First-principles data

1. single Mn adatom at an A step (with a square microfacet) of Ir(111): PBEsol (remark: the same calculation in r2SCAN+rVV10 missed its lab check on barriers) terrace hopping barrier, upper terrace 0.201 eV, diffusion barrier for hopping along the lower step edge 0.668 eV, step-descent barrier by hopping, from the upper step edge 0.349 eV, E$_{ES}$ (hopping), descent saddle relative to terrace saddle 0.190 eV